Calculations on C_B (site 1 of 3) in NbW₂MoB₄ (niobium tungsten molybdenum boride) (space group No. 38) (1 in 12) with DFT-r2SCAN yield a D(E) averaged from about 0.4 eV below to about 0.4 eV above EF of 0.369 states/eV per atom.
With r2SCAN+rVV10, we obtain for Sb_Pb (6-fold site) in Pb₃O₄ (lead(II,IV) oxide) (space group No. 135) (1 in 12) a substitution energy of -1.52 eV.
With DFT-HSE06, we obtain for BaSr3Pd4Te4 (space group C2) a volumetric mass density of 6.654 g/cm3, a mean NN distance of 2.918 Å, a unit-cell parameter a of 6.405 Å, a b-axis length of 16.26 Å, a cell parameter along the c axis of 6.403 Å and an angle between the a and c axes of the conventional cell of 90.31 °.
With DFT-r2SCAN, we obtain for a (100)-oriented surface of ZrTaC₂ (zirconium tantalum carbide) (space group No. 129) (6.4 Å film) a work function of 3.60 eV.
Calculations on V substituting for Pd in PdAl (space group P213) (3.12% V) with MS0 (remark: doubtful) yield a D(E) averaged from about 0.4 eV below to about 0.4 eV above EF of 0.235 states/eV per atom.
With EV93, we obtain for Zn_Mg (4-fold site) in intermetallic Mg₂ScCu (space group No. 99) (12.5% Zn) a D(E) averaged from about 0.4 eV below to about 0.4 eV above EF of 0.621 states/eV per atom.
Calculations on Ga_Ge (next to 5 Ni and 4 Pt) in PtNi₃Ge₂ (platinum nickel germanide) (space group No. 99) (25% Ga) with DFT-HSE06 yield a D(E) averaged from about 0.4 eV below to about 0.4 eV above EF of 0.184 states/eV per atom.
Calculations on a (001)-oriented surface of SrAg₂Te₂ (strontium silver telluride) (space group No. 15) (13.5 Å film) with HISS yield a calculated energy band gap of 1.97 eV.
Calculations on intermetallic FePt₃ (space group No. 123) with mBEEF yield a D(E) averaged from about 0.4 eV below to about 0.4 eV above EF of 0.714 states/eV per atom and a largest local spin magnetic moment μ_spin of 3.596 Bohr magnetons. As measured, FePt3 (Cu3Au type, Pm-3m) has an ordered moment of 3.3 μB (for Fe, atomically ordered, neutron diffraction).
Calculations on intermetallic Mo₂CoRh₅ (space group No. 38) with MACE-MPA-0 (machine-learned potential) yield an aggregate shear-wave velocity VS of 3.519 km s⁻¹ and a Debye temperature (elastic) of 485.7 K.
Calculations on neutral P_In (site 1 of 3) in ordered In₀.₅Al₀.₅P (space group No. 8) (36-atom cell) with evGW@r2SCAN yield a calculated energy of the lowest unoccupied state relative to the highest occupied state of 1.146 eV.
Calculations on ZnAl2SiAs4 (space group I-42m) with DFT-r2SCAN yield a formation enthalpy of -0.45 eV/atom.
With r2SCAN+D3(BJ), we obtain for a sheet of Pt5Se7Te3 (space group Cm) (2 layers) a mean NN distance of 2.547 Å, a thickness t measured between outermost atomic centres of 8.318 Å and an average spacing between neighboring layers of 5.435 Å.
Calculations on a (010)-oriented surface of Rb₂Li₂PbO₄ (rubidium lithium lead oxide) (space group No. 12) (3.4 Å film) with HISS yield a calculated minimum direct band gap of 3.798 eV.
With DFT (LDA), we obtain for the (010) surface of alpha-Li2IrO3 (space group C2/m) (12.6 Å film) an ionization potential of 5.37 eV.
Calculations on the (11-20) surface of HfZrC (space group P3m1) (6.5 Å film) with DFT-HSE06 yield a work function of 3.17 eV.
With WC, we obtain for Ga₃NP₂ (space group No. 146) a calculated energy of the lowest unoccupied state relative to the highest occupied state of 0.000 eV.
With SOGGA11, we obtain for neutral Mn_Fe in intermetallic Ti₃MnFe₂ (space group No. 123) (24-atom cell, from the pure elements) (remark: doubtful: it includes the strain energy of another functional's geometry) a formation energy E_f of 0.45 eV.
Calculations on neutral V_Hf in intermetallic HfRhNi₂ (space group No. 123) (32-atom cell, from the pure elements) with DFT-r2SCAN yield a formation energy E_f of 5.11 eV.
Calculations on neutral Hᵢ in intermetallic V₁₅Pt (space group No. 221) (32-atom cell) with DFT-r2SCAN yield a D(E) averaged from about 0.4 eV below to about 0.4 eV above EF of 1.226 states/eV per atom.
Calculations on As_Si (site 1 of 7) in SnSi₁₃ (tin silicide) (space group No. 44) (1 in 26) with PET-OMat-S (machine-learned potential) yield a substitution energy of 0.40 eV.
With DFT-r2SCAN, we obtain for a (110)-oriented surface of intermetallic Zr₂Ti₃Ni₂ (space group No. 12) (14.3 Å film) a work function of 3.83 eV.
Calculations on a 2D form of ordered W₀.₅Mo₀.₅S₂ (space group No. 35) (2 layers) with DFT (LDA) yield an E_vac − E_CBM of 4.37 eV.
Calculations on Mo_Fe (next to 4 Fe and 4 Si) in Fe₃Si (triiron silicide) (space group No. 225) (16.7% Mo) with DFT-PBEsol yield a D(E) averaged from about 0.4 eV below to about 0.4 eV above EF of 0.903 states/eV per atom, a degree of spin polarisation around EF of 7.63 %, a net spin magnetization integrated over the cell of 7.45 Bohr magnetons and a largest local spin magnetic moment μ_spin of 2.223 Bohr magnetons.
Calculations on a (110)-oriented surface of intermetallic W₃Cr₂ (space group No. 123) (6.4 Å film) with DFT-PBEsol yield a γ_surf of 3.55 J/m^2.
With HISS, we obtain for Au3Al3Se5S (space group Cm) (remark: doubtful) a hole effective mass (harmonic mean over directions) of 0.491 m_0.
With r2SCAN+rVV10, we obtain for neutral V_C in LaCoC (lanthanum cobalt carbide) (space group No. 131) (24-atom cell) a degree of spin polarisation around EF of -32.77 %, a net spin magnetization integrated over the cell of 7.632 Bohr magnetons and a largest local spin magnetic moment μ_spin of 1.584 Bohr magnetons.
Calculations on a (101̄0)-oriented surface of Cs₂ThI₆ (cesium thorium iodide) (space group No. 164) (7.2 Å film) with DFT-PBEsol yield an ionization potential of 5.56 eV.
Calculations on neutral V_Ta in TaWMo₃N₅ (tantalum tungsten molybdenum nitride) (space group No. 156) (40-atom cell) with DFT-PBEsol (remark: doubtful: the cell may not be fully relaxed) yield a D(E) averaged from about 0.4 eV below to about 0.4 eV above EF of 0.467 states/eV per atom.
With DFT-r2SCAN, we obtain for a neutral Zr-on-Co antisite (site 4 of 4) in Zr3NbCo8 (space group Cm) (36-atom cell) a D(E) averaged from about 0.4 eV below to about 0.4 eV above EF of 1.166 states/eV per atom.
Calculations on the (101) surface of YRh2Zn2 (space group P4/mbm) (11.2 Å film) with DFT-HSE06 yield a D(E) averaged from about 0.2 eV below to about 0.2 eV above EF of 0.296 states/eV per atom.
Calculations on a (110)-oriented surface of Ga₂GeBi (space group No. 122) (4.2 Å film) with DFT-PBEsol yield a γ_surf of 0.53 J/m^2.